Simulation summary

At the MACE-MPA-0 (machine-learned potential) level, monoclinic ordered PtGe0.25Si0.75 in Pm, No. 6 (remark: without LO-TO splitting) shows a highest phonon wavenumber at q = 0 (without LO–TO splitting) of 364 cm-1. At the LDA level, monoclinic ordered Ga0.8Al0.2P0.2Sb0.8 in Cm, No. 8 shows a reciprocal of the direction-averaged inverse hole effective mass of 0.071 m0. According to r2SCAN, NaCl-type zinc telluride has an electronic density of states near the Fermi level (within about 0.2 eV) of 0.431 states/eV per atom and an average Fermi velocity of 6.213 10⁵ m/s. At the r²SCAN+SOC level, InBNSb in P3m1 (+2.4% biaxial strain in the (0001) plane) shows an electronic density of states near the Fermi level (within about 0.2 eV) of 0.116 states/eV per atom.